DFT results

When CoNiRu6Si4 (Pm) is calculated with PBE, the mean distance d_avg of the 13 nearest atoms from the Co site is 2.649 angstrom. We ran PBEsol on CoRuSi2 (P2_1) and found that its mean distance d_avg of the 13 nearest atoms from the Co site is 2.599 angstrom.